Computed values

| Formula | Space group | Case | Method | Remark | Result |
|---|---|---|---|---|---|
| monoclinic gallium oxide | - | complex formed by a Be-on-Ga substitution and a Be-on-Ga substitution, charge -1, spin 1/2, on the Ga site with 4 O at a mean 1.84 Å and the Ga site with 4 O at a mean 1.84 Å, about Cs symmetry, nucleus: Ga with 6 O at 1.94 to 2.06 Å, 3.22 Å from the atom with the most spin | DD-PBE0 on HSE06 geometries | - | CQ(⁶⁹Ga) 7.71 MHz; net unpaired spin inside the atomic Voronoi polyhedron -0.001 electrons |
| Si–O bond cleavage in water of the SiON model cluster Si(NH2)3–OSiH3 by HF with added HCl | - | reactants plus 3 explicit H2O, preformed etchant complex conc. 1 M, associative mechanism | PBE0-D3(BJ)/SMD//B3LYP-D4 | this method missed its lab check; in ωB97M-V/SMD it lies below a neighboring minimum, so is no barrier from that side | ΔG(separated reactants → H-transfer TS3) at 25 °C -81.3 kJ/mol; G_rel of the 5th TS (Si-O bond scission, T = 25 °C, referenced to separated reactants) -62.9 kJ/mol |
| SiCl2-elimination step cyclo[CH(SiCl2)CHCHCHCH]* → (Cp)* + SiCl2* on a Si/Ti-terminated C54-TiSi2(131) slab (cell axes ordered a < b < c) | - | - | RPBE//rev-vdW-DF2 | - | forward barrier Ea,fwd, referenced to the adsorbed reactant 0.69 eV |
| gaseous Ni(N2) | - | name: (dinitrogen)nickel | CCSD(T)//ωB97X-D3(BJ) | not checked against measurements; a large triples correction; this method's vertical and adiabatic electronic energies are in an impossible order, so at least one is poor | adiabatic electron affinity (optimised anion fragmented but still loosely held together) 0.27 eV |
| epi-Si0.75Ge0.25 on (001) Si with no strain relaxation | - | Ge atom (bonded to 4 Si at 2.39 to 2.42 Å; 3.8 Å from the defect's centre; 6.2 Å into the Si0.75Ge0.25 from the other interface) at a Ge vacancy (charge -1; spin moment 1 μB; 7.6 Å into the Si0.75Ge0.25 from the interface) in a stack | HSE06 ΔSCF | atoms' shifts narrowly missed their lab check; one small model of the interface; the mean of any spin-split line | Ge 2p CLS vs. the mean BE in the defect-free Si0.75Ge0.25 interior -0.32 eV |
| alpha-alumina | No. 167 | complex formed by a Ge-on-Al substitution and a Hf-on-Al substitution, charge +1, spin 1/2, about C3 symmetry, nucleus: Al with 6 O at 1.83 to 2.05 Å, 2.92 Å from the atom with the most spin, mean of 3 alike | PBEsol on HSE06 geometries | this charge is never the stable one; the sign means little, as η is near 1 | ²⁷Al quadrupolar coupling constant 3.23 MHz |
| scission of the B–O bond in the borosilicate glass model cluster B(OH)2-OSi(OH)3 by aqueous OH⁻ | - | 2 extra explicit H2O, [etchant] = 1 M, associative pathway | DLPNO-CCSD(T)/CBS//B3LYP-D4 plus ωB97M-V/SMD solvation | this method missed its lab check; in ωB97M-V/SMD it lies below a neighboring minimum, so is no barrier from that side | ΔG(TS2, 2 H transfers) vs. separated reactants at 25 °C 10.2 kJ/mol |
| the gas-phase oxidative addition Rh(Me-amd)(CO) + CH4 → RhH(Me-amd)(CH3)(CO) | - | Me-amd: N,N'-dimethylacetamidinate | ωB97X-D3(BJ) | - | q_Hirshfeld(Rh) in the first reactant 0.21 e; length of the reacting C–H bond in the second reactant 1.10 angstrom; MBO(C–H) for the reacting bond in the second reactant 1.00; q(C) (Hirshfeld, second reactant) -0.17 e |